[r2SCAN meta-GGA] a-InGaO (In:Ga = 1:2), 24 In atoms, defect-free, melt-quenched sample 5 (remark: not checked against measurements; a learned potential made the glass): rms deviation of per-atom initial-state In 1s shifts from their mean = 0.25 eV, minimum initial-state In 1s binding energy shift relative to the mean = -0.71 eV, most positive initial-state In 1s chemical shift from the average binding energy of these indium atoms = 0.43 eV